{"formula": "Ni3(SeO3)3·H2O", "sg": "No. 2", "xc": "r²SCAN+U", "bulk modulus K [GPa]": 47}